{"compound": "Ge1 Si1", "space_group": "P63mc", "method": "PBEsol", "atomic volume [A^3/atom]": 21.2}
{"compound": "Ga3 In2 Si1 Y6", "space_group": "I4mm", "method": "TM", "atomic volume [A^3/atom]": 23.2}
{"compound": "Br1 H1 Hf1 Te1", "space_group": "R3m", "method": "r²SCAN+D3(BJ)", "atomic volume [A^3/atom]": 20.8}
{"compound": "Pb4CGe3", "space_group": "P3m1", "method": "r2SCAN", "atomic volume [A^3/atom]": 27.6}